DFT results

formula & case & functional & remark & isotropic ⁶⁷Zn hyperfine coupling constant [MHz] & principal value of A(⁶⁷Zn) with the smallest magnitude [MHz] & ⁶⁷Zn hyperfine tensor eigenvalue of second-largest magnitude [MHz] & ⁶⁷Zn hyperfine principal value (largest in magnitude) [MHz] \\
\hline
amorphous In-Ga-Zn-O (In:Ga:Zn = 1:3:6) & Zn atom (neighbours O at 1.94, 1.96, 2.03 and 2.08 Å; nearest metal Zn at 2.90 Å; 4.67 Å from the defect) at an O vacancy holding one H (charge 0; as H on metal; the missing O was bonded to 3 In and 1 Zn; nearest metals Zn at 2.3 Å, In at 2.3 Å, In at 2.3 Å, In at 2.6 Å and In at 3.0 Å) & LAK on r2SCAN geometries & not checked against measurements; a learned potential made the glass; it may ionize in a larger cell; the isotropic part lacks core polarization; this form is never the stable one in HSE06 & 43.4 & 42.2 & 42.7 & 45.5 \\
amorphous Ga-Zn oxide (Ga:Zn = 1:2) & Zn atom (neighbours O at 1.91, 1.95, 1.96 and 2.13 Å; nearest metal Zn at 2.82 Å; 4.65 Å from the defect) at an O vacancy (charge +1; the missing O was bonded to 1 Ga and 2 Zn; nearest metals Ga at 1.6 Å, Zn at 1.9 Å, Zn at 2.1 Å, Ga at 2.9 Å and Zn at 3.4 Å) & r2SCAN & not checked against measurements; a learned potential made the glass; the isotropic part lacks core polarization; this form is never the stable one in HSE06 & 9.8 & 9.0 & 9.5 & 10.8 \\